Relaxed structures from a DFT study of gaseous CoCp(C4H6); name: (butadiene)(cyclopentadienyl)cobalt

They can include metastable forms and fragments. An ion may have rearranged or come apart. Learned potentials proposed many of the starting structures.

The neutral form of CoCp(C4H6) (9 C, 1 Co and 11 H atoms, singlet), relaxed in ωB97X-D3(BJ):
21
pbc="F F F"
Co 0.015 0.038 -0.043
C -0.044 -1.705 1.119
C 1.192 -1.001 1.271
C 0.916 0.303 1.777
C -0.504 0.408 1.903
C -1.093 -0.834 1.518
H -0.156 -2.722 0.744
H 2.178 -1.393 1.027
H 1.646 1.078 2.006
H -1.049 1.292 2.232
H -2.159 -1.057 1.501
C -0.633 1.743 -0.867
C -1.124 0.59 -1.543
C -0.15 -0.365 -1.957
C 1.207 -0.062 -1.649
H -1.365 2.359 -0.334
H 0.224 2.302 -1.255
H -2.187 0.331 -1.568
H -0.468 -1.355 -2.299
H 1.932 -0.878 -1.734
H 1.623 0.929 -1.849

The cation of CoCp(C4H6) (9 C, 1 Co and 11 H atoms, charge +1, doublet), relaxed in ωB97X-D3(BJ):
21
pbc="F F F"
Co 0.13 0.15 -0.026
C -0.06 -1.655 1.075
C 1.215 -1 1.285
C 0.971 0.269 1.877
C -0.439 0.449 1.927
C -1.071 -0.77 1.471
H -0.199 -2.648 0.649
H 2.193 -1.434 1.077
H 1.724 1.004 2.162
H -0.958 1.333 2.299
H -2.145 -0.944 1.41
C -0.803 1.76 -0.907
C -1.139 0.582 -1.568
C -0.13 -0.367 -1.984
C 1.223 -0.146 -1.745
H -1.59 2.349 -0.43
H 0.133 2.297 -1.103
H -2.178 0.24 -1.57
H -0.472 -1.365 -2.273
H 1.932 -0.964 -1.887
H 1.662 0.86 -1.739

The anion of CoCp(C4H6) (9 C, 1 Co and 11 H atoms, charge -1, doublet), relaxed in ωB97X-D3(BJ):
21
pbc="F F F"
Co 0.454 0.458 0.391
C 0.052 2.289 1.408
C -0.523 2.332 0.098
C -1.479 1.274 0.006
C -1.522 0.595 1.26
C -0.554 1.205 2.115
H 0.813 2.966 1.801
H -0.279 3.045 -0.691
H -2.069 1.021 -0.877
H -2.151 -0.263 1.506
H -0.325 0.905 3.139
C 1.742 -0.992 0.555
C 1.188 -0.945 -0.798
C 0.14 -1.857 -1.232
C -0.269 -2.127 -2.495
H 1.455 -1.83 1.209
H 2.8 -0.711 0.675
H 1.82 -0.544 -1.606
H -0.388 -2.366 -0.411
H -1.108 -2.804 -2.691
H 0.205 -1.65 -3.361

The neutral form of Co(C4H6) (4 C, 1 Co and 6 H atoms, quartet), relaxed in ωB97X-D3(BJ):
11
pbc="F F F"
Co -1.337 0.452 0.474
C -0.751 -1.307 -0.406
C 0.337 -0.875 0.417
C 0.799 0.451 0.457
C 0.232 1.51 -0.319
H -1.128 -2.309 -0.241
H -0.8 -0.987 -1.446
H 0.647 -1.523 1.232
H 1.431 0.721 1.3
H 0.557 2.519 -0.093
H 0.014 1.348 -1.374

The cation of Co(C4H6) (4 C, 1 Co and 6 H atoms, charge +1, triplet), relaxed in ωB97X-D3(BJ):
11
pbc="F F F"
Co -1.348 0.45 0.643
C -0.643 -1.362 -0.461
C 0.276 -0.892 0.429
C 0.762 0.502 0.471
C 0.352 1.489 -0.374
H -1.04 -2.363 -0.35
H -0.856 -0.865 -1.406
H 0.57 -1.525 1.26
H 1.372 0.768 1.329
H 0.661 2.512 -0.201
H -0.107 1.285 -1.34

The anion of Co(C4H6) (4 C, 1 Co and 6 H atoms, charge -1, triplet), relaxed in ωB97X-D3(BJ):
11
pbc="F F F"
Co -1.496 0.515 0.357
C -0.789 -1.293 -0.38
C 0.35 -0.867 0.43
C 0.807 0.435 0.467
C 0.198 1.519 -0.299
H -1.134 -2.309 -0.2
H -0.759 -1.062 -1.448
H 0.692 -1.531 1.224
H 1.474 0.699 1.288
H 0.561 2.518 -0.062
H 0.097 1.375 -1.378
